Task: estimate the r2SCAN+rVV10//rev-vdW-DF2 result for the reaction NiCp(NO)* → Ni(cyclo[CCHCHCHCH])(NO)* + H* on Al/Ni-terminated NiAl(110) precovered with 10.7 H per nm² (surface cell area 0.94 nm²) (remark: the same calculation in rev-vdW-DF2 missed its lab check on clean surfaces' barriers; the barrier may be too high, as the path starts above the reactants' lowest state; the layer rearranges into a higher form than its reference, and a lower one may exist).
Answer: energy of the transition state relative to the gas-phase reactant -0.06 eV and energy of the transition state less that on the clean surface, both relative to the gas 0.91 eV

Q: What does ωB97M-V/SMD//B3LYP-D4 with no outer waters give for the aqueous conversion of [Mn(C2H8N2)2(H2O)2]²⁺ (octahedral, sextet, ligand bound by 4 amine N) to [Mn(C2H8N2)2(H2O)]²⁺ (trigonal bipyramidal, sextet, ligand bound by 4 amine N) (balanced by liquid water; ligand, in any protonation state: ethylenediamine) (remark: not checked against measurements)?
A: The standard Gibbs energy change at 25 °C is 10.6 kJ/mol.

Task: estimate the PBEsol ΔSCF on r2SCAN+rVV10 geometries result for a C atom (in C10H16, which has no bond to the surface; bonded to H and 3 C) of reacted Sr(C5Me5)2 (split into C10H15Sr (on O) and C10H16 (with H from the slab, with no bond to the surface)) on hydroxylated α-cristobalite SiO2(101) (single silanols, 4.9 OH/nm²) (θ = 0.61 nm⁻²) (remark: its lab check passed, but had no case like this; other products may be lower).
Answer: core-level C 1s binding energy (from the vacuum level of the adsorbate-free surface, calibrated to one measured line) 290.12 eV

Q: What does r2SCAN give for a (100) slab of RuTi (Pm-3m, #221) (slab thickness 15.3 Å, surface cell 1×1, ions relaxed, plane spacing d = 1.53 Å at the cut, as-cut terminations Ti and Ru) (remark: r2SCAN probably overstates the clean faces' magnetism)?
A: The work function (on the side cut with Ti outermost) is 3.66 eV and the work function (on the side cut with Ru outermost) is 3.81 eV.

Q: What does optB88-vdW//rev-vdW-DF2 give for the reaction SiF2I2* → SiFI2* + F* on Si/Ti-terminated C54-TiSi2(131) (axes a < b < c) (remark: the same calculation in rev-vdW-DF2 missed its lab check; it probably has a faster way to split; only an estimate, as no saddle converged; a reactant or product has no intact minimum)?
A: The energy of the transition state relative to the gas-phase reactant is -1.40 eV.

Task: estimate the RPBE result for an adsorbed Pt monomer on Ti(0001) stretched biaxially by 1.5% (remark: not checked against measurements).
Answer: hopping diffusion barrier in the easiest direction 0.238 eV

Q: What does DD-PBE0 on HSE06 geometries give for Zn_{Al}–N_{O} in corundum (aluminum oxide) (charge -1, spin 1/2, about C1 symmetry, nucleus: O with 3 Al at 1.82 to 1.92 Å and 1 Zn at 1.96 Å, 2.9 Å from the atom with the most spin)?
A: The isotropic ¹⁷O hyperfine coupling a is -13.8 MHz, the axial ¹⁷O hyperfine coupling b (A∥ = a + 2b) is -4.48 MHz, the quadrupole coupling eQVzz/h of ¹⁷O is 2.33 MHz and the net spin on the atom (in its Voronoi cell) is 0.025 electrons.

Task: estimate the r2SCAN+rVV10 result for polar orthorhombic (Pca21) Hf0.5Zr0.5O2 with Lu on 6.25% of the cation sites and compensating vacancies on 1.56% of the O sites ((001) film at 0% biaxial strain, one quasi-random Hf15Zr15Lu2O63 cell, uniform polarization reversal with oxygen crossing the cation planes, through Pbcm).
Answer: volume per cation site (at the transition state) 32.98 Å³ and calculated band gap (at the transition state) 3.72 eV

Q: What does PBE0-D3(BJ)//ωB97X-D3(BJ) give for the gas-phase ligand exchange SnHCl + BH3 → SnH2 + BH2Cl (remark: not checked against measurements)?
A: The reaction enthalpy at 298 K is 34.0 kJ/mol.

Q: What does ωB97M-V on a saddle from the learned potential OrbMol-v2 give for the gas-phase protolysis PtCl2(CO)2 + PH3 → Pt(PH2)Cl(CO)2 + HCl (remark: not checked against measurements; DFT didn't confirm this saddle)?
A: The transition-state electronic energy relative to the separated reactants (singlet path, step 1 of 2) is 15.8 kJ/mol and the transition-state electronic energy relative to the separated reactants (singlet path, step 2 of 2) is 67.3 kJ/mol.

Task: estimate the r2SCAN result for an O atom (bonded to 2 In and 2 Zn; 3.21 Å from the defect) at an O vacancy holding one H (charge -1; as H on metal; the missing O was bonded to 3 In; nearest metals In at 1.9 Å, In at 2.0 Å, In at 2.7 Å, Zn at 3.0 Å and Zn at 3.1 Å) in a-InZnO (In:Zn = 2:1) (remark: such values missed their lab check; a learned potential made the glass; it may ionize in a larger cell; metals trap two of the electrons, and in HSE06 such forms are almost never as stable as charge +1).
Answer: quadrupole coupling C_Q of ¹⁷O -3.04 MHz and field-gradient asymmetry η 0.58

Task: estimate the HSE06 result for a single oxygen vacancy near the interface between (100)-oriented orthorhombic Hf0.5Zr0.5O2 and the amorphous Al2O3 beneath it (site with 2 Al, 1 Hf and 1 Zr neighbors in amorphous Al2O3, 0.1 Å away from interface 2) (remark: one site in one model).
Answer: net spin moment (charge state +1) 1 μB, shortest distance across the vacancy, Al-Hf (charge state +1) 3.05 Å and largest Hirshfeld spin of one atom, on Zr (charge state +1) 0.24 μB

Q: What does r2SCAN+rVV10 on rev-vdW-DF2 geometries give for an ordered monolayer of the phosphonic acid C8H19O3P (R-PO(OH)2 → RPO3H* + ½ H2, R = octyl) on bare Pt(111) surface (3.75 molecules per square nanometre, with 1 in the computational cell) (remark: not checked against measurements)?
A: The reaction energy per molecule (from the uncoated surface and the gas, negative if favourable) is -1.67 eV and the work function of the uncoated surface is 5.84 eV.

Task: estimate the RPBE on r2SCAN geometries result for the recoil ejection of Mo from the surface of (100) surface of molybdenum, initially bare, with 7.6 sulfur atoms added per square nanometer (Mo given momentum along the outward surface normal, 9 Mo-Mo and 4 Mo-S bonds to the rest of the surface, Δz = 1.25 Å below the highest atom, 0.79 nm² cell, 0 K) (remark: the same calculation in r2SCAN missed its lab check on differences between elements' cohesive energies).
Answer: frozen-atom removal energy (to take neutral Mo far away with every atom frozen) 6.62 eV

Q: What does r2SCAN give for H_{i}–Y_{Hf} in HZO (Pc, #7) (ordered alloy, lowest-energy configuration for each charge state) (remark: not checked against measurements)?
A: The relaxation volume (charge +1, Fermi level at the valence band top) is 9.1 Å³ and the relaxation volume (charge +1, Fermi level at the conduction band bottom) is 11.2 Å³.

Task: estimate the optB88-vdW//rev-vdW-DF2 result for the reaction HfH(NH)* → Hf(NH)* + H* on Hf/N-terminated HfN(100) (remark: this method puts whole depositions too far uphill).
Answer: reaction energy (each species adsorbed separately) 0.74 eV

Q: What does r2SCAN+rVV10 on rev-vdW-DF2 geometries give for an ordered monolayer of the alcohol C4H10O (R-OH → RO* + H*, R = butyl, H* on a surface anion) on uncoated RuO2(110) substrate (2.55 molecules per square nanometre, with 1 in the computational cell) (remark: not checked against measurements; r2SCAN+rVV10's magnetism here may be an artefact)?
A: The work function of the uncoated surface is 5.61 eV.

Task: estimate the r2SCAN+rVV10 result for the ligand transfer F* + SiCl4 → Cl* + SiFCl3, which hands Cl to a top In atom (originally bonded to 6 F; already with 1 Cl in place of as many F) on InF3(01-12) surface (1.17 nm² surface cell) (remark: not checked against measurements).
Answer: adsorption energy before reaction (negative if bound) -0.49 eV and reaction energy (from the separated reactants to the separated products, in the surface's lowest form found) -0.53 eV

Task: estimate the r2SCAN result for three-coordinate As bonded to three Si atoms in place of a dangling-bond C near the boundary between SiO2 and the ±(0001) faces of 4H-SiC (1.0 Å into the 4H-SiC from its (000-1) carbon-face interface with SiO2 (interface 2)) (remark: one site in one model; shallow levels aren't counted).
Answer: stable charge across the gap of 4H-SiC 0.00 e

Task: estimate the r2SCAN+rVV10 result for an interstitial O defect in the near-interface region of an amorphous HfO2/monolayer WS2 stack (3.7 Å into the amorphous HfO2 from interface 2, bonded to 2 Hf at charge 0, bonded to 4 Hf at charge -2, Fermi level at the VBM of monolayer WS2, against O2 molecules) (remark: one site in one model; includes a wider rearrangement of the stack; its depth differs with its charge; not checked against measurements).
Answer: formation energy (charge -2) 1.31 eV

Task: estimate the r2SCAN result for copper dialuminide (I4/mcm, #140) (C16 structure, uniaxial tension along [110], all other stress components relaxed) (remark: past the first instability in r2SCAN).
Answer: strain energy (at 5% tensile strain) 16.2 meV/atom, strain energy (at 7.5% tensile strain) 33.4 meV/atom, strain energy (at 10% tensile strain) 56.5 meV/atom and strain energy (at 12.5% tensile strain) 84.2 meV/atom

Task: estimate the rev-vdW-DF2 result for the reaction Ru(dmpd)2* + O* → Ru(CH3C(CH2)CHC(CH2)CH2)(dmpd)* + OH* on Ru(10-15) precovered with 5.9 O per nm² (1.69 nm² cell, dmpd: 2,4-dimethylpentadienyl) (remark: this method missed its lab check on clean surfaces' barriers; the layer rearranges into a higher form than its reference, and a lower one may exist; the search may have missed a lower arrangement of the layer; it binds differently on the clean surface; the clean surface's cell may differ in width).
Answer: energy of the transition state less that on the clean surface, both relative to the gas 1.91 eV

Q: What does r2SCAN+rVV10//rev-vdW-DF2 give for CH3O on PF3/Ir(111) at a precoverage of 2.9 PF3/nm² (surface cell area 1.03 nm²) (remark: the same calculation in rev-vdW-DF2 missed its lab check on clean surfaces)?
A: The formation energy (against CH4(g), H2O(g) and H2(g)) is 1.11 eV and the change in adsorption energy from the clean surface (positive if weaker) is 0.02 eV.

Task: estimate the RPBE at r2SCAN's lattice result for Va_{Si}–C_{Si} in zinc-blende SiGe (an ordered alloy, charge +1, Cs symmetry, local vibrational mode: the highest of 3) (remark: the cell may be too small; may depend on the cell's size and k-points).
Answer: harmonic wavenumber 529 cm-1

Task: estimate the r2SCAN+rVV10 result for a Cl atom (in ClMoO2; bonded to Mo) of reacted MoO2Cl2 (split into ClMoO2 (on W) and Cl (on W)) on half-monolayer (2×1) phase of O in triply coordinated sites on W(110) (θ = 0.88 nm⁻²) (remark: other products may be lower).
Answer: bond length Cl-Mo 2.26 Å and height above the adsorbate-free surface's top heavy atom 2.9 Å

Q: What does LAK on r2SCAN geometries give for an O atom (bonded to 4 Zn; 3.53 Å from the defect) at interstitial H (charge -1; as a hydroxyl; nearest metals Zn at 2.5 Å, Zn at 2.6 Å, In at 2.7 Å, In at 2.8 Å and In at 3.1 Å) in a-InGaZnO (In:Ga:Zn = 1:3:6) (remark: such values missed their lab check; a learned potential made the glass; metals trap two of the electrons, and in HSE06 such forms are almost never as stable as charge +1)?
A: The quadrupole coupling C_Q of ¹⁷O is -3.15 MHz.

Q: What does TASK on r2SCAN geometries give for ZnO (space group P6_3mc) doped with 5.9×10²⁰ cm⁻³ of As replacing 1.39% of the Zn atoms (q = 0 dopants in a periodic supercell, undoped-host r2SCAN lattice parameters, site symmetry Cs, scalar-relativistic) (remark: not checked against measurements; another form is close in energy, and other methods may prefer it)?
A: The calculated mean energy of the impurity band in the gap (above the valence band edge) is 0.36 eV, the calculated bottom of the impurity band in the gap (above the valence band edge) is 0.30 eV, the calculated top of the impurity band in the gap (above the valence band edge) is 0.38 eV, the filling of the impurity band in the gap is 100 %, the share on As of the impurity band in the gap is 12 % and the share on As's neighbors of the impurity band in the gap is 63 %.

Task: estimate the DD-PBE0 on HSE06 geometries result for Al on Zn's site next to Cu on Zn's site in wurtzite ZnO (P63mc) (charge +1, spin 1/2, about Cs symmetry, nucleus: O with 1 Cu at 1.92 Å and 3 Zn at 1.99 Å, 1.92 Å from the atom with the most spin).
Answer: isotropic ¹⁷O hyperfine coupling a -36.0 MHz, axial ¹⁷O hyperfine coupling b (A∥ = a + 2b) -15.9 MHz, quadrupole coupling eQVzz/h of ¹⁷O -1.83 MHz and net spin on the atom (in its Voronoi cell) 0.089 electrons

Q: What does G0W0@ωB97X-D3(BJ)//ωB97X-D3(BJ) give for gaseous AlMe2(Me-amd) (name: (N,N'-dimethylacetamidinato)dimethylaluminium) (remark: not checked against measurements)?
A: The binding energy of occupied level 14 (counted from the highest, with levels of like energy grouped) is 16.6 eV, the binding energy of occupied level 15 (counted from the highest, with levels of like energy grouped) is 16.8 eV, the binding energy of occupied level 16 (counted from the highest, with levels of like energy grouped) is 17.7 eV, the binding energy of occupied level 17 (counted from the highest, with levels of like energy grouped) is 21.0 eV, the binding energy of occupied level 18 (counted from the highest, with levels of like energy grouped) is 21.5 eV and the binding energy of occupied level 19 (counted from the highest, with levels of like energy grouped) is 23.4 eV.

Task: estimate the LDA on PBEsol geometries result for disorder due to antisite defects in dicobalt silicide (Pnma, #62) (Bragg–Williams order parameter 0.51, with 1 for perfect order and 0 for complete disorder, initialized ferromagnetically) (remark: any ferromagnetism of this host is weak, and may not be real; a cell changed shape, which a film might not allow).
Answer: mean size of an atom's magnetic moment 0.27 μB and largest size of an atom's magnetic moment 1.40 μB

Task: estimate the LC-ωPBE-D3(BJ)/SMD//B3LYP-D4 with no outer waters result for CO3²⁻ binding to [Ce(H2O)8]³⁺ in water to give [Ce(CO3)(H2O)7]⁺ with release of H2O (ligand, in any protonation state: carbonate) (remark: the same calculation in ωB97M-V/SMD missed its lab check; the method's mean absolute error on like measurements is 10.4 log units).
Answer: log10 of the binding constant at 25 °C 17.2

Q: What does binary-encounter-Bethe (BEB) theory on G0W0 levels//ωB97X-D3(BJ) give for gaseous PdOF (name: fluorooxopalladium) (remark: not checked against measurements)?
A: The electron-impact ionization rate coefficient (Maxwellian electrons, kT = 2 eV) is 8.8e-17 m³/s, the electron-impact ionization rate coefficient (Maxwellian electrons, kT = 3 eV) is 9.7e-16 m³/s, the electron-impact ionization rate coefficient (Maxwellian electrons, kT = 5 eV) is 7.7e-15 m³/s and the electron-impact ionization rate coefficient (Maxwellian electrons, kT = 10 eV) is 4.6e-14 m³/s.